Ba<sub>5</sub>Sb<sub>4</sub>(001) with a TiW(100) [bcc (100)] overlayer / r2SCAN+rVV10 (remark: this method failed a lab check: work of separation) / ideal work of separation (W<sub>sep</sub>): 1.37 J/m^2
Sb<sub>2</sub>Se<sub>3</sub>(100) with an Ag<sub>2</sub>F(10-10) overlayer / r2SCAN+rVV10 (remark: this method failed a lab check: work of separation) / ideal work of separation (W<sub>sep</sub>): 0.61 J/m^2